## Na₆CrFeSi₂C₂O₁₄ (space group Pm), +0.75% shear strain between [010] and [100]
DFT (r2SCAN) results
remark: not the ground state
maximum atom-resolved spin moment: 4.011 μ_B
ΔE vs. the undeformed cell: 0.069 meV/atom
shear stress σ_s: 0.260 GPa

## CrGaB₂O₆ (space group R3̄), spins parallel
TASK results
maximum atom-resolved spin moment: 3.053 μ_B

## cesium thulium sulfide (CsTmS₂) (space group R3̄m), +2% biaxial strain in the (0001) plane, other dimensions held
LDA (VWN) results
maximum atom-resolved spin moment: 1.618 μ_B

## Eu₂H₃I (space group P3̄m1)
DFT (r2SCAN) results
maximum atom-resolved spin moment: 6.567 μ_B

## manganese molybdenum nitride (Mn₂MoN) (space group R3m), +2% biaxial strain in the (11-20) plane
HISS results
maximum atom-resolved spin moment: 3.239 μ_B

## K2Pd2CoS4 (space group Fmmm), spins alternating (001) planes
DFT (r2SCAN) results
maximum atom-resolved spin moment: 1.067 μ_B

## intermetallic FeCo₄Sn₅ (space group P4/mmm)
DFT (PBEsol) results
remark: doubtful: two programs disagree under PBEsol
maximum atom-resolved spin moment: 1.155 μ_B

## lithium manganese aluminum oxide (Li₂MnAlO₄) (space group Pmn2₁)
rSCAN results
maximum atom-resolved spin moment: 3.601 μ_B